transition-state theory on optB88-vdW//r²SCAN+rVV10 run on Cu2O(100) model of the Cu native oxide, with 5.6 bridging OH sites per nm², reaction HfCl4 → HfCl3* + Cl* at a full inhibitor layer of bis(dimethylamino)dimethylsilane (bound by SiMe2(NMe2)2 + H* → SiC4H12N* + C2H7N; 1.4 per nm²), at a gas pressure of 10 Pa, in a 1.43 nm² simulation cell (remark: not checked against measurements; in the adsorbed product the ligand only bridges to the surface; no saddle was found; the product can fall back, so it assumes a further step that takes 1 s; the products lie above the transition state; with estimated vibrations) finished: log10(r_net / s⁻¹) per site at 150 °C, competing reactions neglected = -2.3, log10(r_net / s⁻¹) per site at 250 °C, competing reactions neglected = -1.7, log10(r_net / s⁻¹) per site at 350 °C, competing reactions neglected = -2.9
transition-state theory on rev-vdW-DF2//r²SCAN+rVV10 run on amorphous SiO2 with 4.1 OH per nm², reaction [CHO2]* + Mo(CO)6 → [CHO2]Mo(CO)5* + CO at a full inhibitor layer of HCOOH (bound by HCOOH + OH* → CHO2* + H2O; 4.1 per nm²), 1.45 nm² cell, gas at 10 Pa (remark: not checked against measurements; from a constrained structure, not a true saddle; one patch of a glass that a learned potential made; the slab has a lower form; with estimated vibrations) finished: log10(r_net / s⁻¹) per site at 150 °C, competing reactions neglected = -11.7, log10(r_net / s⁻¹) per site at 250 °C, competing reactions neglected = -9.4, log10(r_net / s⁻¹) per site at 350 °C, competing reactions neglected = -7.8
transition-state theory on ωB97M-V//r²SCAN+rVV10 run on amorphous Si3N4 surface with 4.3 NH2 nm⁻² and 4.3 NH nm⁻², reaction [C5H7O2]* + HfCp(NMe2)3 → NMe2* + [C5H7O2]Hf(C5H5)(NMe2)2 (HfCp(NMe2)3 = (cyclopentadienyl)tris(dimethylamido)hafnium) at a full inhibitor layer of acetylacetone (enol) (bound by Hacac + NH2* → C5H7O2* + NH3; 3.4 per nm²), less one molecule per cell,, at a gas pressure of 10 Pa, in a 1.16 nm² simulation cell (remark: not checked against measurements; from a constrained structure, not a true saddle; its edge-sharing tetrahedra may be unusually reactive; one patch of a glass that a learned potential made; the final products' energy is unknown; the slab has a lower form; with estimated vibrations) finished: log10(r_net / s⁻¹) per site at 150 °C, competing reactions neglected = -44.3, log10(r_net / s⁻¹) per site at 250 °C, competing reactions neglected = -36.7, log10(r_net / s⁻¹) per site at 350 °C, competing reactions neglected = -31.5
transition-state theory on optB88-vdW//r²SCAN+rVV10 run on hydroxylated ZrO2(-111) in the monoclinic phase, with 4.5 bridging OH/nm², reaction OH* + AcOH → OAc* + H2O (AcOH = acetic acid), at a gas pressure of 10 Pa, in a 1.33 nm² simulation cell (remark: r2SCAN+rVV10 missed its lab check on sticking probabilities; an upper limit; includes a rearrangement of the surface; no saddle was found; the product isn't quite the equation's) finished: log10(r_net / s⁻¹) per site at 150 °C, competing reactions neglected = 4.5, log10(r_net / s⁻¹) per site at 250 °C, competing reactions neglected = 4.5, log10(r_net / s⁻¹) per site at 350 °C, competing reactions neglected = 4.4, log10(r_net / s⁻¹) per site at 450 °C, competing reactions neglected = 4.4